Calculated properties

With PBE0, we obtain for NaNbSi$_{2}$O$_{7}$·3H$_{2}$O (#1) a formation energy of -2.0 eV/atom.
With r²SCAN, we obtain for SmTeBr (#62) a formation energy of -1.9 eV/atom.
With r²SCAN, we obtain for Ta$_{6}$NbAl (#31) a Fermi velocity of 2.18 10⁵ m/s.
With r²SCAN, we obtain for niobium dioxyfluoride (#8) a formation energy of -3.0 eV/atom.
Calculations on zirconium molybdate (#12) with HSE06 yield a computed band gap of 4.3 eV.
With r2SCAN+rVV10, we obtain for GaCrS$_{2}$ (#8) a largest atomic moment of 2.68 μB, a magnetisation of 0.00 T and a lead of parallel spins over the best other order of -37.3 meV per magnetic atom.
With r²SCAN, we obtain for LaCd2SbO6 (R3) a density of 6.84 g/cm³ and a cohesive energy of 4.59 eV/atom.
With HSE06, we obtain for SrCu$_{2}$O$_{2}$ (#141) a formation energy of -1.4 eV/atom.